r²SCAN run on huanzalaite (MgWO4) finished: net spin moment = 0.0 μ_B/atom